Calculated properties

Mo2C(010) surface (#58), slab thickness = 13.0 Å by PBEsol -> surface formation energy 3.36 J/m^2
BaP2O4H4 (#68), neutral missing O atom, 44-atom supercell, referenced to the pure elements by r2SCAN+rVV10 (remark: doubtful: it includes the strain energy of another functional's geometry) -> defect formation enthalpy ΔH_f 4.59 eV
YSiO (#166), neutral missing Si atom, 24 atoms per supercell by PBEsol -> calculated ε(lowest unoccupied) − ε(highest occupied) 0.000 eV
double perovskite La2ZnRhO6(010) surface, slab thickness = 5.7 Å by HSE06 -> magnetic moment per atom 0.10 μB per atom
CrFeSi (#216) by PBEsol -> longitudinal wave velocity of the polycrystalline aggregate 7.671 km/s, polycrystalline transverse sound velocity 4.047 km/s, θ_D from the mean sound velocity 582.6 K
Sn3ZnO4 (#38) by SevenNet-0+D3(BJ) (machine-learned potential) (remark: doubtful: it relaxed to a cell whose proportions differ from the given one's by over 8%; without LO-TO splitting) -> highest-frequency Γ mode without LO–TO splitting 449 cm^-1
Hf2Ir (#227), Nb-on-Hf substitution (6-fold site), 1/16 substitution by r2SCAN -> cell length a 12.31 Å, mean distance between the dopant and its 6 nearest neighbours 2.720 Å, volumetric strain based on volume per atom -0.778 %
Al2GaB3N6 (#157) by r2SCAN -> cell length a 4.961 Å, cell parameter along the c axis 4.701 Å
In7GaP5As3 (#156), neutral missing P atom (site 2 of 5), 48 atoms per supercell by r2SCAN -> largest local spin magnetic moment μ_spin 0.086 μB
Hf4RhCu (P4/mmm) by BEEF-vdW -> N(E) within ~0.2 eV of E_F 0.598 states/eV per atom
InAlPAs(010) surface (#25), slab thickness = 10.2 Å by r2SCAN -> surface formation energy 0.79 J/m^2
MgAgBi(001) surface (#129), slab thickness = 6.9 Å by r2SCAN -> surface formation energy 0.31 J/m^2
TiAg2Al9 (#123) by OFR2 -> N(E) within ~0.4 eV of E_F 0.408 states/eV per atom
UPt2Sn (#194) by r2SCAN+SOC -> N(E) within ~0.2 eV of E_F 1.092 states/eV per atom, largest local spin magnetic moment μ_spin 1.594 μB, maximum absolute local orbital moment 1.312 μB
NiCu7 (#10), neutral missing Cu atom (site 3 of 5), nickel-rich, 32 atoms/cell by SevenNet-0 (machine-learned potential) -> defect formation enthalpy ΔH_f 1.04 eV
PdCu4Au2 (#115) by EAM (force field) -> excess enthalpy over a mechanical mixture of P4/mmm PdAu6 and P4/mmm PdCu6 -76.34 meV/atom